Simulation summary

perovskite SrHfO3 with Sr partly replaced by 1 Bi and 1 K in 8 formula units, lowest arrangement found, stress-free, space group Pm; PBEsol (remark: not checked against measurements); frequency of the lowest optical mode at Γ in the 40-atom cell without LO-TO splitting 38 cm⁻¹; highest zone-centre optical phonon frequency in the 40-atom cell without LO-TO splitting 810 cm⁻¹
Na-substituted BaTiO3 perovskite (2 Na replacing Ba, 1 O vacancy, 8-f.u. cell), lowest arrangement found, stress-free, space group Pm; PBEsol (remark: not checked against measurements); frequency of the lowest optical mode at Γ in the 39-atom cell without LO-TO splitting 57 cm⁻¹; highest zone-centre optical phonon frequency in the 39-atom cell without LO-TO splitting 835 cm⁻¹
perovskite (SrTiO3)_8 containing 4 substitutional Ba at Sr positions, one quasi-random cell, (110) film at -2% biaxial strain, space group Ama2; PBEsol (remark: not checked against measurements; for one orientation of the dopants); frequency of the lowest optical mode at Γ in the 40-atom cell without LO-TO splitting 92 cm⁻¹; highest zone-centre optical phonon frequency in the 40-atom cell without LO-TO splitting 826 cm⁻¹